Task: estimate the rev-vdW-DF2 result for the surface reaction CF4_ads → CF3_ads + F_ads on single-crystal Ir(111).
Answer: d_TS(F-C), breaking bond 2.35 Å, magnitude of the imaginary vibrational wavenumber at the saddle point, slab kept rigid 97 1/cm, transition-state net Bader charge of the adsorbate -0.46 e and ZPVE correction to the forward barrier height -0.09 eV

Q: What does rev-vdW-DF2 give for the surface reaction CF2_ads → CF_ads + F_ads on single-crystal Rh(211)?
A: The d_TS(F-C), breaking bond is 1.85 Å, the magnitude of the imaginary vibrational wavenumber at the saddle point, slab kept rigid is 313 1/cm, the transition-state net Bader charge of the adsorbate is -0.56 e and the ZPVE correction to the forward barrier height is -0.04 eV.